Computed values

A freestanding sheet of CrTe₂ (chromium ditelluride) was studied in PW91 (remark: not the ground state), where its magnetic moment equals 0.8 μB/atom.
Within PW91, FeCoPt₂ [Cmmm] is found to have a magnetic moment of 1.4 μB/atom.
Within mBJ, MgCr₂O₄ (magnesium chromite) [I4₁/amd] is found to have a magnetic moment of 0.0 μB/atom.
VMoTe₄ [P6̄m2] (on the lattice of WMoTe4) was studied in r²SCAN+rVV10, where its magnetic moment equals 0.2 μB/atom.
Within DFT-r2SCAN, Li2MnNiO3 [P212121] is found to have a magnetic moment of 0.0 μB/atom.
Within DFT-HSE06, NaLiMn₂Se₄ [Pm] is found to have a magnetic moment of 1.0 μB/atom.
ErS [Fm-3m] was studied in DFT-PBE (remark: not the ground state), where its magnetic moment equals 1.1 μB/atom.
K₂CoTiO₄ [Pmm2] (at 12 GPa) was studied in DFT-PBE (remark: doubtful), where its magnetic moment equals 0.0 μB/atom.
Co3Pb2 [R-3m] was studied in DFT (LDA), where its magnetic moment equals 0.7 μB/atom.
zircon gadolinium vanadate (+1% biaxial strain in the (001) plane) was studied in DFT-PBE, where its magnetic moment equals 1.2 μB/atom.
FePt₄Co₃ [P4̄m2] (-0.75% biaxial strain in the (001) plane) was studied in DFT-PBEsol, where its magnetic moment equals 1.1 μB/atom.
Within DFT-r2SCAN, SrFePO5 [C2] is found to have a magnetic moment of 0.2 μB/atom.
TaVS₅ [Pm] (at 3 GPa) was studied in DFT-PBE, where its magnetic moment equals 0.0 μB/atom.
Mn₂IrCu [C2/m] was studied in DFT-PBEsol, where its magnetic moment equals 0.0 μB/atom.
NaPtVF₆ [P4₂nm] was studied in PBE+U, where its magnetic moment equals 0.0 μB/atom.
BaFeF4 [Cmc21] was studied in PBE+U, where its magnetic moment equals 0.0 μB/atom.
Within HSE03, NiSb₂O₆ (nickel antimonate) [P3̄1m] (on the lattice of NiAs2O6) is found to have a magnetic moment of 0.2 μB/atom.
VSnSe₄ [P3̄m1] (+0.75% uniaxial strain along [11-20]) was studied in DFT (LDA), where its magnetic moment equals 0.2 μB/atom.
Within DFT-HSE06, CaLaRu2O6 [Fm-3m] is found to have a magnetic moment of 0.3 μB/atom.
Within DFT-r2SCAN, Heusler FeCo2In [Fm-3m] is found to have a magnetic moment of 1.4 μB/atom.
Fe₂Mn₂PdNi [Cm] (on the lattice of Fe2Pt2PdNi) was studied in DFT (LDA) (remark: doubtful), where its magnetic moment equals 1.8 μB/atom.
Within r²SCAN+rVV10, Cu2FeSnSe4 [I-42m] is found to have a magnetic moment of 0.0 μB/atom.
Within DFT-HSE06, MnCdB₄H₁₆ [Cmm2] is found to have a magnetic moment of 0.2 μB/atom.
Within DFT-PBE, LaFe₃Sn₂ [P6/mmm] (+1.6% biaxial strain in the (0001) plane, other dimensions held) is found to have a magnetic moment of 1.0 μB/atom.
CaZrMn₂Co₂ [Imm2] (+1% biaxial strain in the (001) plane) was studied in DFT (LDA), where its magnetic moment equals 0.7 μB/atom.
MnFe3Ni12 [P4/mmm] was studied in DFT-r2SCAN, where its magnetic moment equals 1.3 μB/atom.
TiBiFe2O6 [R3] was studied in DFT-r2SCAN, where its magnetic moment equals 0.0 μB/atom.
Within DFT-PBEsol, Bi₂RuFeO₆ [C2/m] (at 3 GPa) is found to have a magnetic moment of 0.4 μB/atom.
SrCoPt₃As₆ [C2/c] was studied in DFT-PBE, where its magnetic moment equals 0.0 μB/atom.
Within DFT-PBEsol, TaMnGe₄ [C2/m] (+2.4% uniaxial strain along [010], other dimensions held) is found to have a magnetic moment of 0.2 μB/atom.
CdCoO3 [Pm-3m] was studied in LDA+U (remark: doubtful), where its magnetic moment equals 0.5 μB/atom.
Within DFT-PBE, CoFe₂O₄ (cobalt ferrite) [Fd3̄m] (at 5 GPa) is found to have a magnetic moment of 0.4 μB/atom. Experiment gives CoFe2O4 (inverse spinel, Fd-3m) at ambient pressure a saturation moment per atom of 0.529 μB (extrapolated to 0 K).